FeOCl-type ZrNBr was studied in r2SCAN+rVV10, where its static dielectric constant equals 15.4.
KLiSiF6 (F-43m) was studied in r2SCAN+rVV10, where its static dielectric constant equals 5.9.
RuTe2 (Pa-3) was studied in DFT (r2SCAN), where its static dielectric constant equals 24.3.
LiBr·H2O (Pmma) was studied in r2SCAN+rVV10, where its static dielectric constant equals 9.4.
BaSrNCl (P21/m) was studied in r2SCAN+rVV10, where its static dielectric constant equals 19.0.
ZrSrN2 (R-3m) was studied in r2SCAN+rVV10, where its static dielectric constant equals 136.7.
Within DFT (r2SCAN), GaBiO3 (R3c) is found to have a static dielectric constant of 37.9.
TiCa2GeO6 (P2_1/m) was studied in DFT (r2SCAN), where its static dielectric constant equals 40.1.
Sr2SiS4 (P2_1) was studied in DFT (r2SCAN), where its static dielectric constant equals 13.9.
Ta2AgLaO7 (I-4m2) was studied in DFT (r2SCAN), where its static dielectric constant equals 35.9.
Within DFT (r2SCAN), TlCuHfS3 (Cmcm) is found to have a static dielectric constant of 35.5.
Within DFT (r2SCAN), LiAlO2 (I41/amd) is found to have a static dielectric constant of 14.5.
Within DFT (r2SCAN), Rb2LiScF6 (P4/mmm) is found to have a static dielectric constant of 14.2.
ZnK4P2 (R-3m) was studied in r2SCAN+rVV10, where its static dielectric constant equals 7.6.
Ti4MgNd2O12 (Pm) was studied in DFT (r2SCAN), where its static dielectric constant equals 37.9.
Within DFT (r2SCAN), NaSmTiO4 (P4/nmm) is found to have a static dielectric constant of 24.9.
Ti2DyNaO6 (R3) was studied in DFT (r2SCAN), where its static dielectric constant equals 40.7.
NbCsB2O6 (Pmn2_1) was studied in DFT (r2SCAN), where its static dielectric constant equals 9.6.
KOCN (R3m) was studied in DFT (r2SCAN), where its static dielectric constant equals 3.8.
Within r2SCAN+rVV10, Sr2CdSbP (Cmc21) is found to have a static dielectric constant of 15.6.
Na2MgGeS4 (I-42m) was studied in DFT (r2SCAN), where its static dielectric constant equals 12.3.
Within DFT (r2SCAN), SnAl4S4 (Pa-3) is found to have a static dielectric constant of 9.1.
AlLiNa2F6 (R-3) was studied in DFT (r2SCAN), where its static dielectric constant equals 12.8.
Hg2As3Br (C2/c) was studied in r2SCAN+rVV10, where its static dielectric constant equals 19.4.
AlNaSiS4 (I222) was studied in DFT (r2SCAN), where its static dielectric constant equals 9.4.
Within DFT (r2SCAN), TaHfInN4 (Ima2) is found to have a static dielectric constant of 45.8.
Within r2SCAN+rVV10, PdBeLiBr5 (Pm) is found to have a static dielectric constant of 6.0.
TiNa2O3 (C2/m) was studied in hybrid DFT (HSE06), where its static dielectric constant equals 33.9.
Within DFT (r2SCAN), Y2BaSi3O10 (P2_1/m) is found to have a static dielectric constant of 10.0.
Within DFT (r2SCAN), MgBe2F6 (P1) is found to have a static dielectric constant of 3.9.
half-Heusler NiScSb (F-43m) was studied in DFT (r2SCAN), where its static dielectric constant equals 20.7.
Within DFT (r2SCAN), PbRbF3 (R3c) is found to have a static dielectric constant of 11.7.